Within DFT-r2SCAN, orthorhombic TiRh6Al5 (Cmmm, orthorhombic) is found to have a mean Bader effective charge QB of Ti of 1.54 e, a mean Bader effective charge QB of Rh of -1.94 e and a mean Bader effective charge QB of Al of 2.03 e.
orthorhombic Mg2Cu2Al (Immm, orthorhombic) was studied in DFT-r2SCAN, where its resistivity × MFP, worst axis equals 18.0 ×10⁻¹⁶ Ω m².
Within DFT-r2SCAN, CaGa2Al (Cmcm) is found to have an interband imaginary permittivity ε″ at 0.5 eV of 32, an interband imaginary permittivity ε″ at 0.75 eV of 54, an interband imaginary permittivity ε″ at 1 eV of 46, an interband imaginary permittivity ε″ at 1.25 eV of 33, an interband imaginary permittivity ε″ at 1.5 eV of 29 and an interband imaginary permittivity ε″ at 2 eV of 25.
tetragonal ScTi2AlN (P4/mmm, tetragonal) was studied in DFT-r2SCAN, where its reflectance at 450 nm equals 56 %, its reflectance at 550 nm equals 48 %, its reflectance at 633 nm equals 49 % and its reflectance at 650 nm equals 49 %.